At the HSE06 with spin-orbit coupling where it matters, at 300 K level, AlGeTe (R-3m, rhombohedral) shows a HSE06 electron DOS mass of 0.14 m_0.